DFT results

We ran r2SCAN molecular dynamics on one impact of a neutral 25 eV H atom on rearranged form of amorphous Al2O3 with F (incident along the normal, on a line that passes 1.32 Å from F 0.7 Å above the top and 1.45 Å from Al 0.5 Å below the top, slab at 0 K, depths below the host's highest atom, negative above it) (remark: one trajectory, not a mean; a learned potential made the glass) and found that its E<sub>kin</sub> of the projectile at 5.7 fs is 21.08 eV, its E<sub>kin</sub> of the projectile at 6.5 fs is 11.97 eV, its E<sub>kin</sub> of the projectile at 10.3 fs is 18.32 eV, its E<sub>kin</sub> of the projectile at 13.4 fs is 21.06 eV, its E<sub>kin</sub> of the projectile at 16.4 fs is 21.34 eV and its E<sub>kin</sub> of the projectile at 20.3 fs is 21.81 eV.
We ran r2SCAN molecular dynamics on one impact of a neutral 25 eV Ar atom on α-cristobalite SiO<sub>2</sub>(101) surface carrying 4.9 OCH<sub>3</sub> per nm² (incident along the normal, on a line that passes 2.00 Å from H 1.9 Å above the top and 1.51 Å from H 0.6 Å above the top, slab at 0 K, depths below the host's highest atom, negative above it) (remark: the total energy wasn't well conserved; one trajectory, not a mean) and found that its E<sub>kin</sub> of the projectile at 292.7 fs is 0.16 eV.
We ran r2SCAN molecular dynamics on one impact of a neutral 50 eV Ar atom on Cu(111) without adsorbates (incident at 30° from the normal, on a line that passes 0.53 Å from Cu at the top and 1.92 Å from Cu at the top, slab at 0 K, depths below the host's highest atom, negative above it) (remark: one trajectory, not a mean) and found that its E<sub>kin</sub> of the projectile at 25.3 fs is 11.87 eV, its E<sub>kin</sub> of the projectile at 30.3 fs is 8.31 eV, its E<sub>kin</sub> of the projectile at 52.9 fs is 6.97 eV, its E<sub>kin</sub> of the projectile at 74.1 fs is 8.05 eV, its E<sub>kin</sub> of the projectile at 84.5 fs is 8.15 eV and its E<sub>kin</sub> of the projectile at 105.2 fs is 8.17 eV.
When one impact of a neutral 15 eV Ar atom on clean Si(100)-p(2×2) asymmetric-dimer surface after addition of 13.5 F/nm² (incident along the normal, aimed at a point 0.1 Å from the highest atom, which is F, on a line that passes 0.10 Å from F 1.0 Å above the top and 1.01 Å from Si 0.2 Å below the top, slab at 0 K, depths below the host's highest atom, negative above it) is calculated with r2SCAN molecular dynamics (remark: the total energy wasn't well conserved; one trajectory, not a mean), the E<sub>kin</sub> of the projectile at 96.7 fs is 0.26 eV, the E<sub>kin</sub> of the projectile at 138 fs is 0.32 eV, the E<sub>kin</sub> of the projectile at 180 fs is 0.19 eV, the E<sub>kin</sub> of the projectile at 222 fs is 0.55 eV, the E<sub>kin</sub> of the projectile at 294 fs is 0.64 eV and the E<sub>kin</sub> of the projectile at 330 fs is 0.61 eV.
We ran r2SCAN molecular dynamics on one impact of a neutral 15 eV Ar atom on clean β-Si<sub>3</sub>N<sub>4</sub> (0001) surface after reconstruction (incident along the normal, on a line that passes 1.78 Å from N 0.8 Å below the top and 0.46 Å from Si 1.9 Å below the top, slab at 0 K, depths below the host's highest atom, negative above it) (remark: one trajectory, not a mean) and found that its E<sub>kin</sub> of the projectile at 1.3 fs is 15.03 eV, its E<sub>kin</sub> of the projectile at 8.9 fs is 14.89 eV, its E<sub>kin</sub> of the projectile at 16.7 fs is 14.01 eV, its E<sub>kin</sub> of the projectile at 24.9 fs is 10.92 eV, its E<sub>kin</sub> of the projectile at 35.3 fs is 3.26 eV and its E<sub>kin</sub> of the projectile at 37.8 fs is 2.04 eV.
When one impact of a neutral 35 eV Ar atom on Si<sub>0.5</sub>Ge<sub>0.5</sub>(100)-p(2×2) (clean, buckled dimers) (incident along the normal, on a line that passes 0.80 Å from Ge at the top and 1.81 Å from Ge 1.5 Å below the top, slab at 0 K, depths below the host's highest atom, negative above it) is calculated with r2SCAN molecular dynamics (remark: one trajectory, not a mean), the E<sub>kin</sub> of the projectile at 1 fs is 34.99 eV, the E<sub>kin</sub> of the projectile at 6 fs is 34.86 eV, the E<sub>kin</sub> of the projectile at 11 fs is 34.13 eV, the E<sub>kin</sub> of the projectile at 16.2 fs is 31.11 eV, the E<sub>kin</sub> of the projectile at 21.8 fs is 19.58 eV and the E<sub>kin</sub> of the projectile at 23.1 fs is 15.66 eV.
We ran r2SCAN molecular dynamics on one impact of a neutral 75 eV Ar atom on fluorinated monoclinic HfO2(-111), with 18.3 F per nm² (incident along the normal, aimed at a point 0.1 Å from the highest Hf atom, on a line that passes 0.54 Å from F 1.8 Å above the top and 0.10 Å from Hf at the top, slab at 0 K, depths below the host's highest atom, negative above it) (remark: one trajectory, not a mean) and found that its E<sub>kin</sub> of the projectile at 20.7 fs is 24.91 eV, its E<sub>kin</sub> of the projectile at 27.9 fs is 13.32 eV, its E<sub>kin</sub> of the projectile at 50.5 fs is 16.76 eV, its E<sub>kin</sub> of the projectile at 70.8 fs is 17.06 eV, its E<sub>kin</sub> of the projectile at 92.3 fs is 17.05 eV and its E<sub>kin</sub> of the projectile at 113.7 fs is 17.10 eV.
We ran r2SCAN molecular dynamics on one impact of a neutral 25 eV Ar atom on Al(100) without adsorbates (incident along the normal, on a line that passes 1.06 Å from Al at the top and 1.96 Å from Al at the top, slab at 0 K, depths below the host's highest atom, negative above it) (remark: one trajectory, not a mean) and found that its E<sub>kin</sub> of the projectile at 36 fs is 7.31 eV, its E<sub>kin</sub> of the projectile at 49.9 fs is 3.07 eV, its E<sub>kin</sub> of the projectile at 131.7 fs is 0.32 eV, its E<sub>kin</sub> of the projectile at 201.9 fs is 1.10 eV, its E<sub>kin</sub> of the projectile at 229.1 fs is 1.27 eV and its E<sub>kin</sub> of the projectile at 283.7 fs is 1.37 eV.
When one impact of a neutral 25 eV Ar atom on GaN(0001) covered with ¾ Cl per top-layer Ga (incident along the normal, on a line that passes 1.42 Å from Cl 1.8 Å above the top and 0.16 Å from Ga 0.1 Å below the top, slab at 0 K, depths below the host's highest atom, negative above it) is calculated with r2SCAN molecular dynamics (remark: one trajectory, not a mean), the E<sub>kin</sub> of the projectile at 1.2 fs is 25.03 eV, the E<sub>kin</sub> of the projectile at 7.1 fs is 24.96 eV, the E<sub>kin</sub> of the projectile at 13 fs is 24.20 eV, the E<sub>kin</sub> of the projectile at 19.2 fs is 20.93 eV, the E<sub>kin</sub> of the projectile at 26.1 fs is 15.28 eV and the E<sub>kin</sub> of the projectile at 34 fs is 12.52 eV.
We ran r2SCAN molecular dynamics on one impact of a neutral 35 eV Ar atom on half-monolayer O on Mo(110), (2×1) structure with O in threefold-coordinated hollow sites (incident along the normal, on a line that passes 0.97 Å from Mo 0.1 Å below the top and 1.70 Å from Mo at the top, slab at 0 K, depths below the host's highest atom, negative above it) (remark: one trajectory, not a mean) and found that its E<sub>kin</sub> of the projectile at 29.4 fs is 8.10 eV, its E<sub>kin</sub> of the projectile at 41.7 fs is 6.01 eV, its E<sub>kin</sub> of the projectile at 53.3 fs is 6.14 eV, its E<sub>kin</sub> of the projectile at 64.6 fs is 7.83 eV, its E<sub>kin</sub> of the projectile at 85.3 fs is 8.29 eV and its E<sub>kin</sub> of the projectile at 95.6 fs is 8.29 eV.